crystal, symmetry, system, theory, remark, strain normal to the (10-10) plane [%]
Cl12Cs4HfSn, "R-3m, no. 166", "(10-10) biaxial strain, ε = -1.5%", GGA-PBEsol, -, 1.116
CdMnAsCl, R3m, +1% biaxial strain in the (10-10) plane, GGA-PBE, not the ground state, -1.184
MgCdZn3O5, R3m, -1.5% biaxial strain in the (10-10) plane, GGA-PBE, -, 1.641
Al2Ga2In3P7, "R3m, no. 160", "(10-10) biaxial strain, ε = -1.2%", DFT-LDA, -, 0.886
CoNiSi4, "R-3m, no. 166", "(10-10) biaxial strain, ε = +2%", GGA-PBE, -, -1.560
GaP, R-3m, -2.4% biaxial strain in the (10-10) plane, GGA-PBE, -, 1.242
C5MoTa4, "R-3m, no. 166", "(10-10) biaxial strain, ε = -1.5%", GGA-PBEsol, -, 1.040
N5Nb2Ti3, "R-3m, no. 166", "(10-10) biaxial strain, ε = -3.6%", GGA-PBE, -, 3.074
AuCoIn4, "R-3m, no. 166", "(10-10) biaxial strain, ε = +2.4%", GGA-PBE, -, -2.204
ordered Ga0.5Al0.5P0.5Sb0.5, "R3m, no. 160", "(10-10) biaxial strain, ε = -1.5%", GGA-PBEsol, -, 0.990
ordered Zr0.2Ti0.8N, "R-3m, no. 166", "(10-10) biaxial strain, ε = -0.8%", GGA-PBE, -, 0.532
24R-CSi, "R3m, no. 160", "(10-10) biaxial strain, ε = +1.6%", GGA-PBE, -, -0.490